DFT results

With optB88-vdW, we obtain for Hf substituting for V in VTaNbC3 [P3m1] (1 in 4) a density of states within about 0.4 eV of the Fermi level of 0.394 states/eV per atom.
Calculations on a neutral molybdenum vacancy (V<sub>Mo</sub>) in TaMo [Cmmm] (32-atom host supercell) with PBE yield a density of states within about 0.4 eV of the Fermi level of 0.781 states/eV per atom.
Calculations on a neutral interstitial oxygen atom (O<sub>i</sub>) in Cu3Au-type HfIr<sub>3</sub> (32-atom host supercell) with PBEsol yield a density of states within about 0.4 eV of the Fermi level of 0.634 states/eV per atom.
With PBE, we obtain for a neutral palladium vacancy (V<sub>Pd</sub>) in SrPd<sub>2</sub>Ge<sub>2</sub> [I4/mmm] (25-atom host supercell) a density of states within about 0.4 eV of the Fermi level of 0.553 states/eV per atom.
With PBEsol, we obtain for a neutral O interstitial in Cu3Ge [P-6m2] (36-atom cell) a density of states within about 0.4 eV of the Fermi level of 0.275 states/eV per atom.
Calculations on γ-Co<sub>2</sub>SiO<sub>4</sub> with r2SCAN yield a density of states within about 0.4 eV of the Fermi level of 0.575 states/eV per atom, a spin polarisation near the Fermi level of -99.95 % and a largest spin moment on one atom of 2.682 μB. Measurements on Co2SiO4 (Pnma) find an ordered moment of 3.9 μB (for Co, 4.2 K, Co1 (4a) site, neutron diffraction).
With PBEsol, we obtain for a silicon-for-phosphorus substitution (Si<sub>P</sub>) (site 1 of 2) in Pb<sub>2</sub>Ti<sub>2</sub>P<sub>3</sub>F<sub>3</sub> [P2/m] (1/9 substitution) (remark: doubtful) a density of states within about 0.4 eV of the Fermi level of 0.449 states/eV per atom.
With r2SCAN, we obtain for a neutral nitrogen vacancy (V<sub>N</sub>) (site 1 of 3) in HfTi<sub>7</sub>N<sub>4</sub> [Amm2] (24-atom host supercell) a density of states within about 0.4 eV of the Fermi level of 0.564 states/eV per atom.
Calculations on a titanium-for-tantalum substitution (Ti<sub>Ta</sub>) (site 2 of 2) in Ta<sub>4</sub>NbC<sub>5</sub> [C2/m] (1/12 substitution) with r2SCAN yield a density of states within about 0.4 eV of the Fermi level of 0.307 states/eV per atom.
With PBEsol, we obtain for a zirconium-for-titanium substitution (Zr<sub>Ti</sub>) (next to 6 N) in Ti<sub>2</sub>CN [Pmmm] (16.7% Zr doping) a density of states within about 0.4 eV of the Fermi level of 0.298 states/eV per atom.
With r2SCAN, we obtain for SnGeCSi9 [Cm] a density of states within about 0.4 eV of the Fermi level of 0.099 states/eV per atom.
Calculations on Ta2AsP [Imm2] with PBEsol yield a density of states within about 0.4 eV of the Fermi level of 0.192 states/eV per atom.